| Formula | System | Method | Shortest H–Cl distance between the molecule and the surface (H in the molecule, Cl in the surface) [angstrom] | sum of the Bader net atomic charges over the adsorbed molecule [e] |
|---|---|---|---|---|
| Cu(100), with half a layer of Cl in fourfold hollows (c(2×2)) | H2 adsorbed, 1.01 nm² cell | r2SCAN+rVV10 | 3.23 | 0.00 |